sapphire (aluminum oxide), F–F defect pair (F_O–F_O), charge -1, spin 1/2, about C1 symmetry, nucleus: Al with 5 O at 1.84 to 2.06 Å, 2.61 Å from the atom with the most spin
functional: PBEsol on HSE06 geometries
remark: this charge is never the stable one
²⁷Al nuclear quadrupole coupling constant (NQCC): -7.99 MHz
spin density integrated over the atom's Voronoi cell: 0.191 electrons

(110) surface of silicon with every outermost atom terminated by a single hydrogen atom, etch step (*Si)(*SiH)2Si(NH2) + HCl(g) → (*Si)(*SiH)SiCl(NH2) + *SiH2 (HCl breaking the Si-Si chain bond), A_cell = 1.25 nm²
functional: HSE06-D3(BJ)//r2SCAN+rVV10 with a CCSD(T) cluster correction
remark: r2SCAN+rVV10 missed its lab check on barriers
E_act (adsorbed reactants → TS): 1.81 eV
transition-state energy relative to the separated reactants: 1.50 eV
ΔE‡_rev: 0.56 eV

Aurivillius-phase SBT in #36, Ca-for-Sr substitution
functional: DD-RSH-CAM
remark: a further charge may be stable
single stable charge state of the dopant: 0.00 e

the reaction MoI3* → MoI2* + I* on Si-terminated Mo5Si3(110)
functional: optB88-vdW//rev-vdW-DF2
remark: the same calculation in rev-vdW-DF2 missed its lab check; close to its periodic image, so may depend on the cell's size; the barrier may be too low, as DFT didn't follow the whole path
forward activation barrier from the adsorbed reactant: 0.35 eV

baddeleyite-type hafnia, Ba–Cu defect pair (Ba_Hf–Cu_i), charge 0, spin 1/2, about C1 symmetry, nucleus: O with 1 Cu at 1.93 Å and 3 Hf at 2.11 to 2.22 Å, 1.93 Å from the atom with the most spin
functional: DD-PBE0 on HSE06 geometries
¹⁷O isotropic hyperfine coupling constant: -39.9 MHz
anisotropic part b of the ¹⁷O hyperfine interaction (A∥ = a_iso + 2b): -17.1 MHz
¹⁷O C_Q: -3.24 MHz
spin density integrated over the atom's Voronoi cell: 0.095 electrons

monoclinic ZrO2 in P21/c, Al on Zr's site next to interstitial H, charge +1, spin 1/2, about C1 symmetry, nucleus: O with 3 Zr at 2.14 to 2.23 Å, with the most spin
functional: hybrid DFT (HSE06)
remark: a lower, rearranged state exists
integrated p spin density inside the atomic PAW sphere: 0.636 electrons

gallium antimonide (GaSb), Ni interstitial, under the most favourable growth conditions for the dopant, Δμ_Ni = -0.53 eV relative to the elemental phase
functional: r2SCAN+rVV10 with HSE06 band edges
remark: an unsure finite-size correction; a lower state may be missing; the defect may not keep this charge in a larger cell; not checked against measurements
formation energy at the VBM for charge state +2: 2.18 eV

Pt(C2H8N2)(OH)(H2O)⁺ (aq), square planar, singlet, ligand bound by 2 amine N; ligand, in any protonation state: ethylenediamine
functional: ωB97M-V/SMD//B3LYP-D4 with no outer waters
Pt partial atomic charge (IAO): 0.79 e
intrinsic atomic orbital charge on the ethylenediamine ligand: 0.66 e
aqua ligand charge (IAO): 0.19 e
OH ligand charge (IAO): -0.64 e
partial charge on the most positive H atom from intrinsic atomic orbital analysis: 0.448 e

nickel (Ni), vacancy-assisted diffusion of substitutional Zr on Ni sites, path: the lowest for long-range travel
functional: RPBE
remark: this method missed its lab check
energy barrier to migration with the cell volume changed hydrostatically by -1.5%: 1.216 eV
energy barrier to migration with the cell volume changed hydrostatically by +1.5%: 1.132 eV
diffusion barrier with -2% equibiaxial strain applied in the (111) plane (most favourable orientation): 1.271 eV
diffusion barrier with +2% equibiaxial strain applied in the (111) plane (most favourable orientation): 1.124 eV
E_m under [100] uniaxial stress at -1% strain (most favourable orientation): 1.135 eV
E_m under [100] uniaxial stress at +1% strain (most favourable orientation): 1.127 eV

substitutional carbon (C_O) with additional hydrogen near the a-Al2O3/a-InGaZnO4 heterointerface, distance from interface 1 into the amorphous InGaZnO4: 2.8 Å
functional: TASK
remark: one site in one model; a metastable level in HSE06; the glass itself may hold the carrier; the passivant doesn't stay bonded at the defect; includes a wider rearrangement of the stack; an unsure charge correction; its depth differs with its charge; the same calculation in HSE06 missed its lab check
+7/+5 trap level above the valence band edge of amorphous InGaZnO4: 1.89 eV
+5/+4 trap level above the valence band edge of amorphous InGaZnO4: 1.79 eV

free-standing (101)-oriented anatase TiO2 film (I41/amd, 6 cation layers thick), dopants in the second cation layer: 1 Ba for Ti and 1 O vacancy in a bare 2×1 cell of 39 Å²
functional: r2SCAN+rVV10
remark: this method missed its lab check
energy change on moving Ba out of the middle of the film, negative if favorable: -0.474 eV per Ba

the reaction AlH(CH3)I* → AlHI* + CH3* on θ-CuAl2(101)
functional: non-spin-polarized r2SCAN+rVV10//rev-vdW-DF2 in VASP
remark: the same calculation in rev-vdW-DF2 missed its lab check; these minima needn't be the lowest
forward activation energy from the local minimum immediately preceding the transition state: 0.013 eV
transition-state energy relative to the local minimum just after it on the reaction path: 0.185 eV

indium gallium oxide (amorphous, 1 In per 5 Ga), H atom (neighbours Ga at 1.66 Å (which has 4 O), Ga at 1.99 Å (4 O); nearest O at 2.37 and 2.43 Å) at an O vacancy holding one H (charge 0; as H on metal; the missing O was bonded to 4 Ga; nearest metals Ga at 1.9 Å, Ga at 2.1 Å, Ga at 2.5 Å, Ga at 2.5 Å and Ga at 2.6 Å)
functional: LAK on r2SCAN geometries
remark: not checked against measurements; a learned potential made the glass; it may ionize in a larger cell; this form is never the stable one in HSE06
¹H isotropic hyperfine coupling constant: 91 MHz
¹H hyperfine coupling tensor principal component (smallest in magnitude): 87.0 MHz
A_mid(¹H) (hyperfine principal value of intermediate magnitude): 88.0 MHz
¹H A-tensor principal value (largest by absolute value): 97.0 MHz

zinc-blende ZnSe in F-43m, Cl on Se's site next to In on Zn's site, charge 0, atom: Se with 3 Zn at 2.43 to 2.45 Å and 1 In at 2.72 Å, 2.7 Å from the defect
functional: r2SCAN ΔSCF
remark: such values missed their lab check, which had only other elements
E_B(Se 3d) − E_B(Se 3d, perfect crystal): -0.25 eV
initial-state term of ΔE_B(Se 3d) (defective minus perfect crystal): -0.16 eV
ΔE_B(Se 3d) due to final-state effects (vs. the pristine host): -0.09 eV

amorphous In-Ga-Zn oxide (In:Ga:Zn = 10:1:1), O atom (bonded to 1 In, 1 Ga and 1 Zn at 1.80 to 2.12 Å), defect-free, quenched sample 6
functional: r2SCAN with semicore states
remark: such values missed their lab check; a learned potential made the glass
C_Q(¹⁷O): 5.35 MHz

ordered Ga0.25Al0.75P in #215, Hf-for-Ga substitution, alloy with ordered site occupancies
functional: r2SCAN with HSE06 band edges + a polaron self-interaction correction
remark: such peaks were too low in GaN; this method missed its lab check on levels
E_em (radiative h⁺ capture, initial charge 0): 1.75 eV